Calculated properties

a Se vacancy near the interface of amorphous HfO2 on monolayer WSe2, 1.6 Å into the monolayer WSe2 from interface 1 | HSE06+D3(BJ) (remark: one site in one model; shallow levels aren't counted) | lowest-energy charge state when the Fermi level lies at the monolayer WSe₂ valence-band edge 0.00 e | stable charge state with the Fermi level at the conduction band minimum of monolayer WSe₂ -2 e